Calculated properties

Q: What does MS1 give for the (110) surface of ScZrPtPd (F-43m) (9.3 Å film)?
A: The computed band gap is 0.0 eV.

Q: What does MS-PBEl give for a (110)-oriented CaYPt2 surface (P4/mmm, #123) (9.8 Å film)?
A: The computed band gap is 0.0 eV.